Calculated properties

3R-CuAlO2 / AM05 / calculated bandgap energy 1.8 eV
ordered Hf0.5Ti0.5I4 (P2) / HSE / calculated bandgap energy 1.9 eV